Calculated properties

When the initial uptake of MoCl5 after the inhibitor (dimethylamino)trimethylsilane (100 Pa; a full layer wherever it stays) on bare Mo(110) versus bare amorphous Al2O3 (precursor pressure of 10 Pa) is calculated with transition-state theory on rev-vdW-DF2//r2SCAN+rVV10 (no better than guessing on published processes) (remark: this method missed its lab check on sticking probabilities; first steps on ideal surfaces, not a film's selectivity; one patch of a glass that a learned potential made; the limits are for a further step that takes 1 s or no time; this approach missed its lab check on selectivity; uptake on Mo(110) may be too high), the lower limit of log10 of the uptake rate on Mo(110) over that on bare Al2O3 (250 °C) is 0.1, the lower limit of log10 of the uptake rate on Mo(110) over that on bare Al2O3 (400 °C) is 0.8, the lower limit of log10 of the uptake rate on Mo(110) over that on bare Al2O3 (550 °C) is 0.0, the upper limit of log10 of the uptake rate on Mo(110) over that on bare Al2O3 (250 °C) is 6.7, the upper limit of log10 of the uptake rate on Mo(110) over that on bare Al2O3 (400 °C) is 9.2 and the upper limit of log10 of the uptake rate on Mo(110) over that on bare Al2O3 (550 °C) is 1.1.